Simulation summary

formula & system & functional & remark & shortest lattice parameter [Å] & second-largest lattice parameter [Å] & length of the longest cell axis [Å] & unit-cell volume per formula unit (V/Z) [Å³] & largest deviation of an atom from its ideal position [Å] \\
\hline
α-PbO$_2$-type TiO$_2$ co-doped with 1 Lu on Ti sites and 1 F on O sites in 16 formula units & lowest arrangement found, stress-free, space group P1 & r²SCAN+rVV10 & not checked against measurements; the α-PbO2-type cell's phonons weren't tested & 4.571 & 4.922 & 5.514 & 31.01 & 0.26 \\